Ni2 Ti3 Zn1 [P4/mmm] | PBEsol | formation energy: -0.30 eV per atom
Al2 In3 Sb5 [C2/m] | PET-MAD-S 1.6 (machine-learned potential) | formation energy: -0.01 eV per atom